Simulation summary

Sc₅Si₃ (space group P6₃/mcm), Zr_Sc defect (8-fold site), 1 out of 30
functional: DFT (r2SCAN)
lattice constant a: 7.889 angstrom
cell length c: 5.833 angstrom
mean dopant-site bond length (CN = 8): 2.851 angstrom
relative change in volume per atom: 0.015 %

Ga₇AlP₇As (space group Cm), V_P⁰ defect (site 5 of 7), 32-atom supercell, referenced to the pure elements
functional: DFT (PBEsol)
energy of formation: 3.14 eV

MoIr (space group P4/mmm)
functional: PBEsol+DMFT
calculated bandgap: 0.00 eV
experiment: MoIr (Pmma): band gap = 0 eV (a metal, no gap)

TiNb₂C₂ (space group C2/c)
functional: DFT (r2SCAN)
volume: 12.9 Å^3/atom

TiPd₂ (space group I4/mmm)
functional: HSE12s
electronic density of states near the Fermi level (within about 0.4 eV): 0.443 states/eV per atom

In₅Ga₂P₆As (space group R3m)
functional: revPBE0
calculated largest energy gap near the Fermi level: 1.740 eV
calculated electronic gap between occupied and empty levels: 1.740 eV

Ru (space group R-3m), neutral H interstitial, 36-atom cell
functional: rev-vdW-DF2
electronic density of states near the Fermi level (within about 0.4 eV): 0.861 states/eV per atom

In₃P₂Sb (space group Cm), Pb_In defect (site 6 of 6), 1 out of 18
functional: DFT (r2SCAN)
remark: doubtful
substitution energy: 1.24 eV